Crystal	Symmetry	Theory	E_surf [J m-2]
(110) Cs₂SrCdI₆ surface	#87	r2SCAN+rVV10	0.21
(213̄1) V₁₂Cu₃Ga₄AlN₄ surface	#146	GGA-PBEsol	2.78